{"formula": "orthorhombic Al6Cu5Ir", "sg": "Pmmm, No. 47", "case": "neutral vacant Cu site (next to 8 Al), 24-atom host supercell", "xc": "r2SCAN+SOC", "mean density of states in a window of roughly ±0.4 eV centred on E_F [states/eV per atom]": 0.224}
{"formula": "monoclinic ordered Hf0.5Zr0.5SeTe", "sg": "P2/m, No. 10", "xc": "r2SCAN+D3(BJ)", "mean density of states in a window of roughly ±0.4 eV centred on E_F [states/eV per atom]": 0.139}
{"formula": "orthorhombic Hf4CN3", "sg": "Cmmm, No. 65", "case": "Zr dopant on a Hf site (next to 2 C and 4 N), 25% Zr-doped", "xc": "LDA", "mean density of states in a window of roughly ±0.4 eV centred on E_F [states/eV per atom]": 0.267}
{"formula": "Pd", "sg": "I4/mmm", "case": "neutral Pd vacancy, under +1% of biaxial strain in the (001) plane, 27-atom cell", "xc": "PBEsol", "remark": "doubtful", "mean density of states in a window of roughly ±0.4 eV centred on E_F [states/eV per atom]": 1.578}
{"formula": "triclinic ordered Mo0.5W0.5IrO4", "sg": "P-1, No. 2", "xc": "LDA", "mean density of states in a window of roughly ±0.4 eV centred on E_F [states/eV per atom]": 0.457, "spin polarization around the Fermi energy [%]": 17.00, "largest atomic spin magnetic moment [Bohr magnetons]": 0.499}
{"formula": "L11 PtCu", "sg": "R-3m", "case": "Ag substituting for Cu, 25% Ag", "xc": "PBE", "mean density of states in a window of roughly ±0.4 eV centred on E_F [states/eV per atom]": 0.503}
{"formula": "monoclinic Si3CGe2", "sg": "Cm, No. 8", "case": "neutral vacant Si site (next to 1 C), 30-atom host supercell", "xc": "revPBE", "mean density of states in a window of roughly ±0.4 eV centred on E_F [states/eV per atom]": 0.184}
{"formula": "rhombohedral AlBSb2", "sg": "R3m, No. 160", "xc": "PBEsol", "mean density of states in a window of roughly ±0.4 eV centred on E_F [states/eV per atom]": 0.112}
{"formula": "Zr3Cu4Si2", "sg": "P-62m", "xc": "r2SCAN", "mean density of states in a window of roughly ±0.4 eV centred on E_F [states/eV per atom]": 0.356}
{"formula": "cubic GaW3N", "sg": "Pm-3m, No. 221", "xc": "PBE", "mean density of states in a window of roughly ±0.4 eV centred on E_F [states/eV per atom]": 0.464}
{"formula": "cubic Sn2Ir", "sg": "Fm-3m, No. 225", "case": "Sb dopant on a Sn site, 12.5% Sb-doped", "xc": "PBE", "mean density of states in a window of roughly ±0.4 eV centred on E_F [states/eV per atom]": 0.325}
{"formula": "Hf2SSe2Te", "sg": "P3m1", "case": "neutral Te-on-S antisite, under +1.2% of biaxial strain in the (0001) plane (on the ordered crystal's own axes), 24-atom cell", "xc": "PBE", "mean density of states in a window of roughly ±0.4 eV centred on E_F [states/eV per atom]": 0.160}
{"formula": "trigonal Al2CuPt2", "sg": "P3m1, No. 156", "xc": "LDA", "mean density of states in a window of roughly ±0.4 eV centred on E_F [states/eV per atom]": 0.416}
{"formula": "cubic ordered Sr0.75Ca0.25Pb3", "sg": "Im-3m, No. 229", "xc": "r2SCAN", "remark": "doubtful", "mean density of states in a window of roughly ±0.4 eV centred on E_F [states/eV per atom]": 0.434}
{"formula": "monoclinic SnTiS4", "sg": "P2/m, No. 10", "case": "Hf dopant on a Ti site, on 1 of 4 sublattice sites", "xc": "r2SCAN", "mean density of states in a window of roughly ±0.4 eV centred on E_F [states/eV per atom]": 0.105}
{"formula": "trigonal Al3Ga3N5P", "sg": "P3m1, No. 156", "case": "Pb dopant on an Al site (site 2 of 3), on 1 of 9 sublattice sites", "xc": "PBEsol", "mean density of states in a window of roughly ±0.4 eV centred on E_F [states/eV per atom]": 0.088}
{"formula": "cubic copper", "sg": "Fm-3m, No. 225", "xc": "r2SCAN", "mean density of states in a window of roughly ±0.4 eV centred on E_F [states/eV per atom]": 0.299}
{"formula": "orthorhombic WTaO4", "sg": "Cmmm, No. 65", "case": "N dopant on an O site (next to 1 Ta and 2 W), 12.5% N-doped", "xc": "LDA", "remark": "doubtful: the cells may differ in a second way, such as a distortion that only some of them made, so their differences needn't come from the stated change", "mean density of states in a window of roughly ±0.4 eV centred on E_F [states/eV per atom]": 0.361}
{"formula": "VWS2Se2", "case": "Fe substituting for W in a sheet, 25% Fe", "xc": "PBEsol", "remark": "doubtful", "mean density of states in a window of roughly ±0.4 eV centred on E_F [states/eV per atom]": 0.323}
{"formula": "cubic GaMo4Se8", "xc": "PBEsol", "remark": "doubtful", "mean density of states in a window of roughly ±0.4 eV centred on E_F [states/eV per atom]": 0.378, "spin polarization around the Fermi energy [%]": -20.05}
{"formula": "rhombohedral NbTiC2", "sg": "R-3m, No. 166", "case": "B dopant on a C site, on 1 of 14 sublattice sites", "xc": "LDA", "mean density of states in a window of roughly ±0.4 eV centred on E_F [states/eV per atom]": 0.318}
{"formula": "rhombohedral IrMo", "sg": "R-3m, No. 166", "xc": "PBEsol", "mean density of states in a window of roughly ±0.4 eV centred on E_F [states/eV per atom]": 0.816}
{"formula": "romarchite (tin monoxide)", "case": "Sb dopant on a Sn site, on 1 of 16 sublattice sites", "xc": "LDA", "mean density of states in a window of roughly ±0.4 eV centred on E_F [states/eV per atom]": 0.073}
{"formula": "rock-salt tantalum carbide", "sg": "Fm-3m, No. 225", "case": "O dopant on a C site, on 1 of 16 sublattice sites", "xc": "PBEsol", "mean density of states in a window of roughly ±0.4 eV centred on E_F [states/eV per atom]": 0.297}